Calculations on orthorhombic Ca₅Y₂Ge₂Si₈ (Amm2, No. 38) with r2SCAN yield a mean atomic volume of 21.5 Å^3/atom.
Calculations on tetragonal Co₂O(SO₄) (I4₁/amd, No. 141) with r²SCAN+U yield a D_calc of 4.21 g/cm³ and a formation energy with respect to competing phases of 48 meV per atom.